When Ta3S2 (space group I4/mmm) is calculated with r2SCAN+rVV10, the lowest optical phonon at the zone centre (negative if imaginary) is 61.97 cm⁻¹. We ran SOGGA on CsKPdGe2 (space group P-6m2) (remark: without LO-TO splitting) and found that its highest zone-center phonon is 395 cm-1. When TaNb2HfN4 (space group Pmm2) (on the lattice of TaNb2VN4) is calculated with HSE, the density of states within about 0.2 eV of the Fermi level is 0.291 states/eV per atom. We ran LDA on InGa (space group Fd-3m) (remark: doubtful) and found that its mean Fermi velocity is 9.685 10⁵ m/s.